ReBaF6(11-20) slab [R-3m], 11.2 Å film | DFT (r2SCAN) | max. atomic spin moment ms 1.762 μ_B
MoYO3 [Pnma] | DFT (r2SCAN) (remark: not the ground state) | max. atomic spin moment ms 1.911 μ_B
ThNAt [P4/nmm], neutral H(i) center, 24-atom cell | r2SCAN+D3(BJ) (remark: doubtful: two programs disagree under rVV10) | max. atomic spin moment ms 0.545 μ_B
UPO4Cl [Cmcm] | hybrid DFT (HSE06) | max. atomic spin moment ms 1.667 μ_B
CuFeI4 [C2] | DFT (LDA) | max. atomic spin moment ms 3.353 μ_B
Ta2SnO6 [C2/c], Fe substituting for Ta, 1 in 8 | r2SCAN+rVV10 (remark: doubtful: differences from other cells or methods may come from unequal k-meshes, smearings or other settings) | max. atomic spin moment ms 1.878 μ_B
RhLaBa2O6 [Fm-3m], Cl(O) center, 1 in 18 | DFT (r2SCAN) | max. atomic spin moment ms 0.980 μ_B
CoOsBaO6(11-20) slab [P312], 5.1 Å film | DFT (r2SCAN) | max. atomic spin moment ms 2.624 μ_B
AuCu3-type In3U, Ga(In) center, 1 in 24 | DFT (r2SCAN) (remark: doubtful: the result may have an error that comes from the set-up or the analysis) | max. atomic spin moment ms 2.498 μ_B
La3CeCu2O8 [Amm2] | hybrid DFT (HSE06) | max. atomic spin moment ms 0.042 μ_B
MoMgF6 [C2/m] | r2SCAN+D3(BJ)+SOC | max. atomic spin moment ms 1.725 μ_B | maximum on-site orbital magnetic moment (absolute value) 0.070 μ_B
Fe2BaF8 [C2] | r2SCAN+rVV10 | max. atomic spin moment ms 4.105 μ_B